DFT results

With DFT-PBE, we obtain for monoclinic MgCdZn2Sn2O8 (No. 6) an energy of mixing from CdZnSnO4 and MgZnSnO4 in the Pmc21 structure of 3.273 meV/atom.